According to PBEsol, orthorhombic Pb₂SbVO₆ [Pmm2] (-1% [010] uniaxial strain) has a volume of 13 Å³ per atom.
At the PBE level, monoclinic Sc₄InAlN₆ [C2/m] (-1% [001] uniaxial strain) (remark: doubtful) shows a static dielectric constant of 50.
According to PBEsol, Al2PSb [R3m] has a lowest optical phonon at the zone centre (negative if imaginary) of 69.19 cm⁻¹.
At the EAM (force field) level, tetragonal Ag₃Au₅ [I4/mmm] (remark: without LO-TO splitting) shows a highest zone-center phonon of 171 cm⁻¹.
At the HSE03 level, tetragonal Sr₂TiMnO₆ [P4/mmm] (+2% [100] uniaxial strain) (remark: not the ground state) shows a largest spin moment on one atom of 2.785 μB.
At the r²SCAN level, wolframite-type ScTaO₄ (+3% [001] uniaxial strain) shows a longest distance from O to its first shell of neighbours of 2.163 Å and a mean transverse strain of -0.882 %.
According to PBE, CoNiO2 [R-3m] has a lattice constant a of 2.912 Å, a lattice constant c of 15.14 Å, a density of 6.702 g/cm³, a mean distance to the nearest neighbour of 2.095 Å, a shortest distance from Co to its first shell of neighbours of 2.117 Å and a longest distance from Co to its first shell of neighbours of 2.117 Å.
According to SevenNet-l3i5 (machine-learned potential), rhombohedral PbMgSeTe [R3m] has a bulk modulus of 42 GPa.